First-principles data

| compound | system | method | remark | result |
|---|---|---|---|---|
| gaseous iPr-amd | name: the neutral radical of the N,N'-diisopropylacetamidinato ligand | B2GP-PLYP-D3(BJ)//ωB97X-D3(BJ) | - | adiabatic electron affinity 1.99 eV |
| gaseous HfF | name: hafnium monofluoride | B2GP-PLYP-D3(BJ)//ωB97X-D3(BJ) | not checked against measurements; more diffuse functions might bind the anion more; the ion is at best metastable | adiabatic electron affinity 0.04 eV |
| gaseous ZnMePh | name: methyl(phenyl)zinc | B2GP-PLYP-D3(BJ)//ωB97X-D3(BJ) | not checked against measurements; the ion is at best metastable | adiabatic electron affinity -0.32 eV; anion vertical detachment energy 0.46 eV |
| gaseous FCN | name: cyanogen fluoride | PBE0-D3(BJ)//ωB97X-D3(BJ) | this method's mean absolute error is over its lab check's limit | adiabatic electron affinity 0.37 eV |
| gaseous AsI2 | name: arsenic diiodide | r2SCAN-D4//ωB97X-D3(BJ) | not checked against measurements; a ground state's spin is unsure | adiabatic electron affinity 1.93 eV |
| gaseous Ti(NEt2)2 | name: bis(diethylamido)titanium | B2GP-PLYP-D3(BJ)//ωB97X-D3(BJ) | not checked against measurements; spin-contaminated | adiabatic electron affinity 0.09 eV; anion vertical detachment energy 0.13 eV |
| gaseous Si(CF3)Cl3 | name: trichloro(trifluoromethyl)silane | PBE0-D3(BJ)//ωB97X-D3(BJ) | this method's mean absolute error is over its lab check's limit | adiabatic electron affinity 0.96 eV |
| gaseous Zr(OMe)4 | name: tetramethoxozirconium | r2SCAN-D4//ωB97X-D3(BJ) | not checked against measurements; the ion is at best metastable | adiabatic electron affinity -0.35 eV; anion vertical detachment energy 1.04 eV |
| gaseous HfH(iPr)3 | name: hydridotriisopropylhafnium | PBE0-D3(BJ)//ωB97X-D3(BJ) | not checked against measurements; the ion is at best metastable | adiabatic electron affinity -0.16 eV; anion vertical detachment energy 0.48 eV |
| gaseous TiCpCl | name: chloro(cyclopentadienyl)titanium | r2SCAN-D4//ωB97X-D3(BJ) | not checked against measurements; a ground state's spin is unsure | adiabatic electron affinity 0.73 eV; anion vertical detachment energy 0.78 eV |
| gaseous TiCl(NMe2) | name: chloro(dimethylamido)titanium | r2SCAN-D4//ωB97X-D3(BJ) | not checked against measurements; a ground state's spin is unsure | adiabatic electron affinity 0.53 eV; anion vertical detachment energy 0.62 eV |
| gaseous SiF2(NH3) | name: amminedifluorosilicon | ωB97M-V//ωB97X-D3(BJ) | not checked against measurements; the ion is at best metastable; a dipole-bound anion wouldn't show in this basis | adiabatic electron affinity (the anion is in loosely held pieces) -0.17 eV |
| gaseous Si(CF3)Cl | name: chloro(trifluoromethyl)silicon | B2GP-PLYP-D3(BJ)//ωB97X-D3(BJ) | - | adiabatic electron affinity 1.75 eV |
| gaseous Mo(iPrCp)H2 | name: dihydrido(isopropylcyclopentadienyl)molybdenum | ωB97M-V//ωB97X-D3(BJ) | not checked against measurements; a ground state's spin is unsure | adiabatic electron affinity 1.10 eV; anion vertical detachment energy 1.27 eV |
| gaseous CH3NHCHCH3 | - | ωB97M-V//ωB97X-D3(BJ) | not checked against measurements; the ion is at best metastable | adiabatic electron affinity -0.45 eV |
| gaseous SiCl2(NMe2)2 | name: dichlorobis(dimethylamino)silane | PBE0-D3(BJ)//ωB97X-D3(BJ) | not checked against measurements; the ion is at best metastable; a dipole-bound anion wouldn't show in this basis | adiabatic electron affinity -0.15 eV |
| gaseous ZnH(OtBu) | name: (tert-butoxo)hydridozinc | PBE0-D3(BJ)//ωB97X-D3(BJ) | not checked against measurements; the ion is at best metastable | adiabatic electron affinity -0.05 eV; anion vertical detachment energy 1.05 eV |
| gaseous N2F2 | name: difluorodiazene | PBE0-D3(BJ)//ωB97X-D3(BJ) | not checked against measurements | adiabatic electron affinity (the anion is in loosely held pieces) 3.22 eV; anion vertical detachment energy (the anion is in loosely held pieces) 4.58 eV |
| gaseous Si(CH2SiMe3)F3 | name: trifluoro(trimethylsilylmethyl)silane | r2SCAN-D4//ωB97X-D3(BJ) | this method's mean absolute error is over its lab check's limit; the ion is at best metastable; a dipole-bound anion wouldn't show in this basis | adiabatic electron affinity -0.67 eV |
| gaseous CHFCN | - | ωB97M-V//ωB97X-D3(BJ) | not checked against measurements | adiabatic electron affinity 1.57 eV |
| gaseous CF3CH | - | ωB97M-V//ωB97X-D3(BJ) | not checked against measurements | adiabatic electron affinity 2.04 eV |
| gaseous CuCl(PMe3) | name: chloro(trimethylphosphine)copper | PBE0-D3(BJ)//ωB97X-D3(BJ) | not checked against measurements; the ion is at best metastable; a dipole-bound anion wouldn't show in this basis | adiabatic electron affinity -0.50 eV |
| gaseous SiH(OH2) | name: aquahydridosilicon | ωB97M-V//ωB97X-D3(BJ) | not checked against measurements | adiabatic electron affinity (the anion is in loosely held pieces) 0.97 eV |
| gaseous SiH2BrI | name: bromoiodosilane | B2GP-PLYP-D3(BJ)//ωB97X-D3(BJ) | not checked against measurements | adiabatic electron affinity 0.89 eV; anion vertical detachment energy 2.51 eV |
| gaseous HfF4(OMe2) | name: (dimethyl ether)tetrafluorohafnium | r2SCAN-D4//ωB97X-D3(BJ) | not checked against measurements; the ion is at best metastable; a dipole-bound anion wouldn't show in this basis | adiabatic electron affinity -0.29 eV |
| gaseous Fe(allyl)2 | name: bis(allyl)iron | r2SCAN-D4//ωB97X-D3(BJ) | not checked against measurements; a ground state's spin is unsure | adiabatic electron affinity 0.22 eV; anion vertical detachment energy 1.39 eV |
| gaseous CF3CF2CHOH | - | ωB97M-V//ωB97X-D3(BJ) | not checked against measurements | adiabatic electron affinity (the anion is rearranged) 3.55 eV |
| gaseous HCl | name: hydrogen chloride | CCSD(T)//ωB97X-D3(BJ) | not checked against measurements; the ion is at best metastable | adiabatic electron affinity (the anion is in loosely held pieces) -0.67 eV; anion vertical detachment energy (the anion is in loosely held pieces) 1.97 eV |
| gaseous (CH3)3CCO | - | ωB97M-V//ωB97X-D3(BJ) | not checked against measurements | adiabatic electron affinity 0.50 eV |
| gaseous Ni(CO)3(SMe2) | name: tricarbonyl(dimethyl sulfide)nickel | B2GP-PLYP-D3(BJ)//ωB97X-D3(BJ) | not checked against measurements; the double hybrid and the other functionals disagree; spin-contaminated | adiabatic electron affinity (the anion is in loosely held pieces) -0.19 eV |
| gaseous SnMe3(OSiH3) | name: trimethyl(siloxo)tin | PBE0-D3(BJ)//ωB97X-D3(BJ) | not checked against measurements; the ion is at best metastable; a dipole-bound anion wouldn't show in this basis | adiabatic electron affinity -0.03 eV |
| gaseous tBuSH | name: tert-butanethiol | PBE0-D3(BJ)//ωB97X-D3(BJ) | not checked against measurements; the ion is at best metastable | adiabatic electron affinity (the anion is in loosely held pieces) -0.44 eV; anion vertical detachment energy (the anion is in loosely held pieces) 2.42 eV |